DFT results

formula & symmetry & system & method & remark & result \\
\hline
CaTi2O4 & #63 & Fe substitutional on Ca (Fe_Ca), 1 in 6 & hybrid DFT (HSE06) & doubtful: the cells may be in different spin or electronic states, so their differences needn't come from the stated change & electronic DOS in a window of about ±0.4 eV centered on the Fermi energy 0.003 states/eV per atom \\
RuPt3 & - & thin (110)-oriented layer, about 10 Å thick ({100} on the underlying cubic axes), with Au for the outermost Pt & hybrid DFT (HSE06) & doubtful & work function φ 4.96 eV \\
Ti5Cr & #65 & - & DFT (r2SCAN) & - & atomic volume 16.2 Å³/atom \\
SbAsTe3 & #12 & Si substitutional on Sb (Si_Sb), 1 in 6 & DFT (LDA) & doubtful: it includes the strain energy of another functional's geometry & energy of substitution 0.62 eV \\
Ga3Al3PAs5 & #1 & S substitutional on As (S_As) (site 2 of 5), 1 in 10 & DFT (PBEsol) & - & calculated largest Eg near the Fermi energy 0.880 eV; calculated energy of the lowest unoccupied state relative to the highest occupied state 0.000 eV \\
NaBiF6 & R-3 & neutral Na vacancy, 32-atom cell & DSH & - & net spin magnetic moment per cell 1 μB \\
Ta4WSe10 & - & Sb substituting for Ta (site 4 of 4) in a sheet, 1 in 8 & r²SCAN+SOC & doubtful: it includes the strain energy of another functional's geometry & energy of substitution 3.47 eV \\
TiRu3O8 & P2/m & - & DFT (PBEsol) & - & electronic DOS in a window of about ±0.4 eV centered on the Fermi energy 0.652 states/eV per atom \\
Fe3Al5 (110) & #123 & 4.1 Å film & hybrid DFT (HSE06) & - & calculated VBM–CBM gap 0.00 eV \\
CaSn4Se6 & Cmm2 & (010) surface, 8.8 Å film & hybrid DFT (HSE06) & doubtful & electronic DOS in a window of about ±0.2 eV centered on the Fermi energy 0.330 states/eV per atom \\
GdOCl & P4/nmm & (100) surface, 3.9 Å film & hybrid DFT (HSE06) & - & electron affinity 1.83 eV \\
In2TeSe & #164 & two-dimensional structure, 2 layers & r²SCAN+D3(BJ) & - & me* 0.16 mₑ \\
MoCoNi2 & - & thin (001)-oriented layer, about 8 Å thick ({0001} on the underlying hexagonal axes), with Ag for the outermost Co & hybrid DFT (HSE06) & - & calculated VBM–CBM gap 0.00 eV \\
PrZnSbO (100) & #129 & 8.2 Å film & DFT (PBEsol) & - & magnetic moment per atom 0.53 μB per atom \\
KNa2AcI6 & #146 & neutral Na monovacancy (V_Na) (site 2 of 2), 30-atom cell & DFT (r2SCAN) & - & calculated largest Eg near the Fermi energy 4.369 eV; calculated energy of the lowest unoccupied state relative to the highest occupied state 0.000 eV \\
tetragonal YNbO4 & I41/a & (001) surface, 10.9 Å film & DFT (PBEsol) & - & ionisation energy 7.27 eV \\
Sr2CoNbO6 & #225 & Zn substitutional on Co (Zn_Co), 1 in 4 & DFT (PBEsol) & doubtful & energy of substitution 0.56 eV \\
BaCF (010) & #12 & 10.8 Å film & r²SCAN+rVV10 & - & ionisation energy 4.15 eV \\
FePtNi2 & I4/mmm & neutral Fe-on-Ni antisite, 32-atom cell, from the pure elements & SevenNet-l3i5 (machine-learned potential) & - & formation energy 0.08 eV \\
Sr8Pd5Au & #82 & Ba substitutional on Sr (Ba_Sr) (next to 1 Au and 2 Pd), 1 in 16 & hybrid DFT (HSE06) & - & energy of substitution 0.02 eV \\
Co2Pd2Ni (110) & #107 & 5.5 Å film & hybrid DFT (HSE06) & - & calculated VBM–CBM gap 0.00 eV \\
Ti5C3P2 & #166 & B substitutional on C (B_C) (site 1 of 2), 1 in 12 & DFT (r2SCAN) & - & a 3.181 angstrom; length of lattice vector c 41.66 angstrom; average of the 6 shortest interatomic distances from the doping site 2.214 angstrom; change in cell volume per atom 0.630 % \\
MgSn3 & #139 & Ga substitutional on Sn (Ga_Sn) (site 2 of 2), 1 in 24 & DFT (r2SCAN) & - & energy of substitution -0.12 eV \\
InSiO3 & P-31m & (11-20) surface, 4.8 Å film & DFT (PBEsol) & - & ionisation energy 7.20 eV \\